First-principles data

rhombohedral CaSrNBr (space group #166) / DD-PBE0 / computed E_gap 3.72 eV
WC-type MoC, +1% (0001) biaxial strain / r²SCAN+rVV10 / DOS near EF (about ±0.2 eV) 0.202 states/eV per atom / mean Fermi velocity ⟨vF⟩ 5.783 10⁵ m/s / energy relative to the unstrained structure 4.953 meV/atom / average in-plane stress (tensile positive) 7.637 GPa
orthorhombic ordered Mg₀.₇₅Hg₀.₂₅O (space group #44) / PET-MAD-S 1.6+D3(BJ) (machine-learned potential) / volume 12.4 Å^3/atom
orthorhombic ZnPtHf₄ (space group #65) / HSE06 hybrid DFT / ΔHf -0.51 eV atom⁻¹